DFT results

| compound | space group | system | theory | remark | ΔH_f [eV/atom] |
|---|---|---|---|---|---|
| InAl₃N₃P | Cm, No. 8 | - | WC | - | -0.75 |
| NbZrW₂C₄ | Imma, No. 74 | Imma order with 62% unlike pairs | r²SCAN+rVV10+SOC | doubtful: it includes the strain energy of another functional's geometry | -0.32 |
| Mg3CdHf4Co6 | Pm | - | DFT-LDA | doubtful: it includes the strain energy of another functional's geometry | -0.10 |
| BaRhSbO₆ | P-31c, No. 163 | - | DFT (r2SCAN) | - | -1.73 |